Calculated properties

Crystal & Space group & Method & Average volume per atom [A^3/atom] \\
\hline
MoCr$_{4}$N$_{3}$ & P6$_{3}$/mmc & PBEsol & 9.7 \\
HfOI$_{2}$ & R3m & r2SCAN+D3(BJ) & 23.8 \\